Calculated properties

[LC-ωPBE-D3(BJ)/SMD//B3LYP-D4] Si–Si bond-breaking reaction of NH₄⁺/F⁻ with SiH₂(OH)-SiH₃, a cluster model for silicon, in water, reactants plus 3 explicit H2O, preformed etchant complex conc. 1 M, associative mechanism (remark: this method missed its lab check; in ωB97M-V/SMD it lies below a neighboring minimum, so is no barrier from that side): relative Gibbs energy of the third transition state (hydrogen transfer, 25 °C, separated reactants = 0) = 62.3 kJ/mol
[HSE] rutile GeO2 (space group P42/mnm), Ir on Ge's site, charge 0, spin 1/2, about D2h symmetry, nucleus: O with 2 Ge at 1.88 Å and 1 Ir at 1.94 Å, 1.94 Å from the atom with the most spin, mean of 2 alike: ¹⁷O principal hyperfine coupling constant (smallest in magnitude) = 7.63 MHz, ¹⁷O HFC principal value Aii (second largest in magnitude) = 8.72 MHz, ¹⁷O A-tensor eigenvalue of largest magnitude = -36.5 MHz, A_iso^core(¹⁷O) = 11.7 MHz
[r2SCAN+rVV10 on rescaled r2SCAN geometries] trigonal Al₃Ni₂ (space group No. 164), B interstitial defect (Bᵢ), most stable site, B taken from α-rhombohedral B (remark: not checked against measurements; the lowest interstitial has a host atom off its site, which may take a high barrier to reach; in the undisturbed crystal it would dissolve less, bind to vacancies more strongly and perhaps move faster): energy of solution ΔE_sol (ZPE not included) = 1.65 eV
[harmonic transition-state theory on rev-vdW-DF2] SiI₂N(CH₃)₂* → N(CH₃)₂* + SiI₂* on HfSi(210) (Si-term., b < c < a) (remark: this method missed its lab check on barriers; only an estimate, as no saddle converged): log10 kf(200 °C) in s⁻¹ = 9.4, log10 kf(300 °C) in s⁻¹ = 9.9, log10 kf(400 °C) in s⁻¹ = 10.3, log10 of the backward rate constant in site⁻¹ s⁻¹ at 300 °C and unit coverages = 10.7
[PBEsol + Landauer transport] N-decorated Σ3 (112)[1-10] coherent twin boundary of bcc W, interstitial impurity, 2.71 impurity atoms per nm² (remark: the same calculation in r2SCAN missed its lab check on pure metals' clean boundaries; may not be converged): solute-induced increase in specific grain boundary resistance = 0.131 fΩ m², area-specific resistance = 1.10 fΩ m², R̄ = 50.2 %, G/A (Landauer) = 0.4582 ×10¹⁵ S/m²
[r2SCAN+rVV10] polar orthorhombic Hf₀.₂₅Zr₀.₇₅O₂ (space group 29) with cation-site Y at 6.25% and compensating O vacancies on 1.56% of the O sublattice, fully relaxed at zero stress, one Zr₂₃Hf₇Y₂O₆₃ special quasirandom structure, uniform switching path that exchanges the polar and spacer layers: average anion displacement relative to the cations = 0.528 Å, anion effective charge Z_eff averaged over its displacement = -1.97 e
[r²SCAN] chlorine substituting for oxygen in amorphous gallium zinc oxide with Ga:Zn = 1:5, on the site of a host O formerly bound to Zn (1.82 Å), Zn (2.05 Å), Zn (2.12 Å) and Zn (2.18 Å) (remark: a learned potential made the glass; not checked against measurements; one site in one model; includes a lasting rearrangement of the glass): V_O filling energy per ½Cl₂ (charge 0 vacant, +1 occupied, εF at the CBM, negative if energy is released) = -3.28 eV, V_O filling energy per ½Cl₂ (charge +2 vacant, +1 occupied, εF at the CBM, negative if energy is released) = -3.22 eV
[HSE06 on r2SCAN geometries] a-InGaZnO (In:Ga:Zn = 2:1:2), In atom (bonded to 5 O at 2.05 to 2.39 Å), defect-free, melt-quenched sample 6 (remark: such values missed their lab check, which had only other elements; a learned potential made the glass): ¹¹⁵In quadrupolar coupling constant C_Q = 271 MHz
[RPBE] W_Ru substitution at the CSL Σ7 (321)[-111] symmetric tilt boundary in RuAl (CsCl structure), one solute per 1.00 nm² of boundary area (remark: not checked against measurements): segregation energy at the most stable site, relative to a substitutional site in bulk RuAl (negative = favorable segregation) = -0.57 eV
[HSE] H interstitial in amorphous In-Sn-O (In:Sn = 5:1), sample mean (remark: a learned potential made the glass; not checked against measurements; the RPA puts such levels lower in energy; some of its traps are shallow in r2SCAN, and may ionise in a larger cell): EC − ε(+1/-1) with each charge state at its lowest-energy site = -1.10 eV
[r²SCAN] bixbyite In2O3 (space group Ia-3), W on In's site next to interstitial O, in its lowest form at each charge (remark: not checked against measurements): relaxation volume at charge +1, Fermi level at the top of the valence band = 1.6 Å3, relaxation volume in charge state +1 with the Fermi level at the conduction band minimum = 7.0 Å3, minimum dE_f/dε over defect orientations for biaxial tensile strain in the (001) plane, q = +1, EF at the VBM = -41 meV/%, maximum dE_f/dε over defect orientations for biaxial tensile strain in the (001) plane, q = +1, EF at the VBM = -4 meV/%, strain derivative of the defect formation energy for uniaxial stress along [110] (tensile strain positive), charge state +1, EF at the VBM, minimum over defect orientations = -38 meV/%, max. dE_f/dε over orientations (uniaxial stress ∥ [110], tensile ε > 0, q = +1, EF = E_VBM) = 36 meV/%
[GGA-PBEsol] Si(100)-(2×1), with one H on each dimer atom, band of the umbrella of CH3 bonded to O (3 modes per cell) at the reacting site after the step Si-H* + Hf(OMe)4 → Si-Hf(OMe)3* + MeOH, 1.2 nm² cell (remark: the product may have lower forms): intensity-weighted centroid of the harmonic frequencies = 1406 cm⁻¹